Simulation summary

compound	symmetry	system	method	remark	DOS near EF (about ±0.4 eV) [states/eV per atom]
ZrPt6Ag intermetallic	P4/mmm, tetragonal	neutral Va_Pt (next to 2 Ag, 8 Pt and 2 Zr), periodic cell with 32 atoms	HISS	-	0.547
strontium iridium nitride (Sr3IrN3)	P6_3/m, hexagonal	C_N, 1 out of 12	HISS	doubtful: the cell isn't fully relaxed	0.155